First-principles data

Compound & Functional & Remark & per-path rate constant for adatom exchange with a surface atom at 25 °C [s⁻¹] & per-path rate constant for adatom exchange with a surface atom at 100 °C [s⁻¹] & per-path rate constant for adatom exchange with a surface atom at 250 °C [s⁻¹] & per-path rate constant for adatom exchange with a surface atom at 400 °C [s⁻¹] \\
\hline
Ru adatom on pseudomorphic 2 ML Ni/Cu(100) & transition-state theory on RPBE with PBEsol's prefactor & not checked against measurements; the added element's arrangement is assumed; the prefactor is assumed, and may be tenfold off & 51 & 7400 & 2.2e+06 & 5.1e+07 \\
single Mo adatom on In-substituted Co(0001) (In in 1/4 of the top layer) & transition-state theory on RPBE & not checked against measurements; the adatom is metastable, as it's lower once it enters or rearranges the surface; the added element's arrangement is assumed; the prefactor is assumed, and may be tenfold off & 9.6e-09 & 0.00012 & 5.5 & 2100 \\
single iridium atom on the (100) face of rhodium & transition-state theory on PBEsol with r2SCAN+rVV10's prefactor & the same calculation in r2SCAN+rVV10 missed its lab check on barriers; functionals disagree on its spin; the prefactor is assumed, and may be tenfold off & 2e-05 & 0.053 & 420 & 62000 \\
single Cu adatom on Ag-substituted Mo(110) (Ag in 1/4 of the top layer) & transition-state theory on PBEsol with r2SCAN+rVV10's prefactor & not checked against measurements; the added element's arrangement is assumed; the prefactor is assumed, and may be tenfold off & 140 & 16000 & 3.4e+06 & 6.6e+07 \\